Calculated properties

zinc-blende GaAs (F-43m), interstitial Ru, charge +2, atom: Ga with 4 As at 2.40 to 2.50 Å and 1 Ru at 2.61 Å, 2.6 Å from the defect
functional: r2SCAN
ground-state Bader charge of Ga: 0.67 e
Δq_Bader(Ga) relative to the pristine bulk: 0.00 e

monoclinic InGaZnO4 (IGZO) (P2/m, monoclinic), P substitutional on O (P_{O}), Ga and Zn ordered in rows, charge +1, on the O site with 2 Ga at 1.90 Å and 2 Zn at 1.99 to 2.34 Å, atom: Ga with 4 O at 1.87 to 2.31 Å and 1 P at 2.28 Å, 2.3 Å from the defect
functional: r2SCAN
ground-state Bader charge of Ga: 1.67 e
Δq_Bader(Ga) relative to the pristine bulk: -0.26 e

GaN (gallium nitride), interstitial H (H_{i}), charge -1, atom: Ga with 1 H at 1.82 Å and 4 N at 1.97 to 2.03 Å, 1.8 Å from the defect
functional: r2SCAN
ground-state Bader charge of Ga: 1.63 e
Δq_Bader(Ga) relative to the pristine bulk: 0.02 e

monoclinic gallium(III) oxide, As substitutional on O (As_{O}), charge +1, on the O site with 3 Ga at 1.84 to 1.94 Å, atom: Ga with 3 O at 1.85 to 1.90 Å and 1 As at 2.29 Å, 2.3 Å from the defect
functional: r2SCAN
ground-state Bader charge of Ga: 1.73 e
Δq_Bader(Ga) relative to the pristine bulk: -0.27 e